Computed values

Formula; System; Theory; Remark; Result
amorphous oxide with a metal composition of In:Ga:Zn = 1:3:2; "O vacancy (charge +1; the missing O was bonded to 2 Ga and 1 Zn; nearest metals Ga at 1.8 Å, Ga at 1.8 Å, Zn at 2.1 Å, Ga at 2.9 Å and Zn at 3.5 Å)"; LAK on r2SCAN geometries; "not checked against measurements; a learned potential made the glass; this form is never the stable one in HSE06"; "RMS field spread σB of the whole In, Ga and H EPR hyperfine pattern about its center of gravity 42.8 mT; standard deviation of the full EPR spectrum due to In, Ga and H hyperfine splittings excluding the largest-contributing nucleus 18.6 mT; unpaired-spin participation ratio relative to the cell size (about 170 atoms) 0.057"
an isolated pair of neutral Li and Cs atoms; lowest electronic state found, relative to the separate atoms; scalar-relativistic Hartree-Fock; not checked against measurements; "interaction energy at a separation of 2.4 Å 1.518 eV; interaction energy at a separation of 2.6 Å 1.083 eV; interaction energy at a separation of 2.8 Å 0.731 eV; interaction energy at a separation of 3 Å 0.458 eV"
pristine surface of amorphous InGaZnO₄; "surface Ga atom (bonded to 4 O; 2.5 Å below the surface's top heavy atom)"; PBEsol ΔSCF on r2SCAN+rVV10 geometries; "its lab check passed, but had no case like this; one small patch, and a learned potential made the glass"; XPS chemical shift of Ga 2p3/2 from the substrate component -0.25 eV
gas-phase reaction Mg(acac)2(PH3) → Mg(acac)2 + PH3; acac: acetylacetonato; r2SCAN-D4//PBE0-D3(BJ); "not checked against measurements; a ligand is only loosely held"; enthalpy of bond dissociation at 298 K 10.0 kJ/mol
gas-phase reaction Ge2H6 → GeH2(GeH3) + H; -; a collision-limit estimate on r2SCAN-D4//PBE0-D3(BJ); not checked against measurements; "upper bound on log10(k∞/s⁻¹) at 200 °C -19.2; upper bound on log10(k∞/s⁻¹) at 300 °C -12.8; upper bound on log10(k∞/s⁻¹) at 400 °C -8.2"
CCO* → C2* + O* on Ir(211); -; RPBE//rev-vdW-DF2; -; energy barrier for the surface reaction from the adsorbed initial state 1.82 eV
perovskite-type SrTiO₃; (001) film clamped to the lattice of SrMoO3, space group Ima2, pseudocubic axes a ≤ b; DFT (LDA); "the same calculation in r2SCAN+rVV10 missed its lab check; the cell is polar, so this may be a frozen ferroelectric's response; r2SCAN+rVV10 missed a lab check of how strain shifts anatase's soft mode; omits the quantum motion that keeps real SrTiO3 non-polar"; "frequency of the a-polarised soft phonon 36 1/cm; soft-mode frequency along the b axis 36 1/cm; wavenumber of the soft transverse optical phonon polarised along c 69 1/cm; soft-mode fraction of the ionic dielectric constant along a 0.41; proportion of the ionic dielectric response along b arising from the soft phonon 0.41; soft-mode fraction of the ionic dielectric constant along c 0.15"
polar AbA BcB configuration of parallel bilayer MoS₂; stacking written from the bottom layer up, anion sites capitalized, field-effect doping with two symmetric gates, 300 K electronic temperature, no relaxation upon doping, top vacuum referenced to bottom vacuum, both extrapolated to the midpoint between the two surface atomic planes; r2SCAN+rVV10; this method missed its lab check; electrostatic potential step Δφ at a 2D electron density of 3×10¹³ cm⁻² -16.2 mV